Q: What does rev-vdW-DF2 give for the band of the bend of SiH bonded to three Si (6 modes per cell) at the reacting site after the step Si-H* + SiCl4 → Si-SiCl3* + HCl on Si(100)-(2×1), with one H on each dimer atom (1.2 nm² cell) (remark: not checked against measurements; the product may have lower forms)?
A: The integrated IR absorption intensity per cell, polarised along the surface normal is 0.4 km/mol.

Q: What does rev-vdW-DF2 give for the band of the antisymmetric deformation of CH3 bonded to C (2 modes per cell) at the reacting site after the step O-H* + Ru(EtCp)(dmpd) → O-Ru(EtCp)* + Hdmpd (dmpd = 2,4-dimethylpentadienyl) on low-cristobalite SiO<sub>2</sub>(101) (single-silanol coverage: 4.9 nm⁻²) (1.6 nm² supercell) (remark: not checked against measurements; the product may have lower forms)?
A: The integrated IR absorption intensity per cell, polarised along the surface normal is 0.7 km/mol.